Calculations on the oxygen–sulfur neutral-atom pair in isolation (lowest-energy state found, zero impact parameter, as a function of c.m. collision energy) with scalar-relativistic r²SCAN (remark: not checked against measurements) yield a distance of closest approach (at 1000 eV) of 0.330 Å and a distance of closest approach (at 3000 eV) of 0.1996 Å.
With scalar-relativistic ωB97M-V, we obtain for the chromium–bromine neutral-atom pair in isolation (lowest-energy state found, zero impact parameter, as a function of c.m. collision energy) (remark: not checked against measurements) a distance of closest approach (at 1 eV) of 1.763 Å, a distance of closest approach (at 3 eV) of 1.688 Å, a distance of closest approach (at 10 eV) of 1.527 Å, a distance of closest approach (at 30 eV) of 1.304 Å, a distance of closest approach (at 100 eV) of 1.033 Å and a distance of closest approach (at 300 eV) of 0.797 Å.
With scalar-relativistic LDA, we obtain for an isolated pair of neutral Br and Ta atoms (lowest electronic state found, head-on collision, by centre-of-mass energy) (remark: not checked against measurements) a distance of closest approach (at 300 eV) of 0.911 Å, a distance of closest approach (at 1000 eV) of 0.675 Å and a distance of closest approach (at 3000 eV) of 0.500 Å.
With scalar-relativistic MP2, we obtain for the manganese–yttrium neutral-atom pair in isolation (lowest-energy state found, zero impact parameter, as a function of c.m. collision energy) (remark: not checked against measurements; far from CCSD(T), as second order isn't enough) a distance of closest approach (at 3 eV) of 1.443 Å, a distance of closest approach (at 10 eV) of 1.355 Å and a distance of closest approach (at 30 eV) of 1.213 Å.
With scalar-relativistic LDA, we obtain for the chlorine–zirconium neutral-atom pair in isolation (lowest-energy state found, zero impact parameter, as a function of c.m. collision energy) (remark: not checked against measurements) a distance of closest approach (at 1 eV) of 1.676 Å, a distance of closest approach (at 3 eV) of 1.626 Å, a distance of closest approach (at 10 eV) of 1.499 Å, a distance of closest approach (at 30 eV) of 1.308 Å, a distance of closest approach (at 100 eV) of 1.038 Å and a distance of closest approach (at 300 eV) of 0.791 Å.
Calculations on an isolated pair of neutral Li and Al atoms (lowest electronic state found, head-on collision, by centre-of-mass energy) with scalar-relativistic MP2 (remark: not checked against measurements) yield a distance of closest approach (at 1000 eV) of 0.1969 Å and a distance of closest approach (at 3000 eV) of 0.1028 Å.
With scalar-relativistic PBE0, we obtain for the magnesium–cadmium neutral-atom pair in isolation (lowest-energy state found, zero impact parameter, as a function of c.m. collision energy) (remark: not checked against measurements) a distance of closest approach (at 1 eV) of 2.351 Å, a distance of closest approach (at 3 eV) of 2.012 Å, a distance of closest approach (at 10 eV) of 1.619 Å, a distance of closest approach (at 30 eV) of 1.295 Å, a distance of closest approach (at 100 eV) of 1.007 Å and a distance of closest approach (at 300 eV) of 0.756 Å.
Calculations on an isolated pair of neutral Mg and V atoms (lowest electronic state found, head-on collision, by centre-of-mass energy) with scalar-relativistic CCSD(T) (remark: not checked against measurements; less sure, as one determinant describes the pair poorly) yield a distance of closest approach (at 10 eV) of 1.485 Å.
Calculations on the neon–scandium neutral-atom pair in isolation (lowest-energy state found, zero impact parameter, as a function of c.m. collision energy) with scalar-relativistic Hartree-Fock (remark: not checked against measurements) yield a distance of closest approach (at 1 eV) of 2.038 Å, a distance of closest approach (at 3 eV) of 1.691 Å, a distance of closest approach (at 10 eV) of 1.400 Å, a distance of closest approach (at 30 eV) of 1.134 Å, a distance of closest approach (at 100 eV) of 0.816 Å and a distance of closest approach (at 300 eV) of 0.592 Å.
Calculations on the silicon–tellurium neutral-atom pair in isolation (lowest-energy state found, zero impact parameter, as a function of c.m. collision energy) with scalar-relativistic r²SCAN (remark: not checked against measurements) yield a distance of closest approach (at 1 eV) of 1.758 Å, a distance of closest approach (at 3 eV) of 1.700 Å, a distance of closest approach (at 10 eV) of 1.563 Å, a distance of closest approach (at 30 eV) of 1.350 Å, a distance of closest approach (at 100 eV) of 1.051 Å and a distance of closest approach (at 300 eV) of 0.801 Å.
With scalar-relativistic r²SCAN, we obtain for the silicon–scandium neutral-atom pair in isolation (lowest-energy state found, zero impact parameter, as a function of c.m. collision energy) (remark: not checked against measurements) a distance of closest approach (at 1 eV) of 1.743 Å, a distance of closest approach (at 3 eV) of 1.640 Å, a distance of closest approach (at 10 eV) of 1.431 Å, a distance of closest approach (at 30 eV) of 1.196 Å, a distance of closest approach (at 100 eV) of 0.936 Å and a distance of closest approach (at 300 eV) of 0.668 Å.
Calculations on the technetium–lead neutral-atom pair in isolation (lowest-energy state found, zero impact parameter, as a function of c.m. collision energy) with scalar-relativistic MP2 (remark: not checked against measurements; lacks spin-orbit coupling, which matters here; less sure, as one determinant describes the pair poorly) yield a distance of closest approach (at 1 eV) of 2.080 Å, a distance of closest approach (at 3 eV) of 1.954 Å and a distance of closest approach (at 30 eV) of 1.547 Å.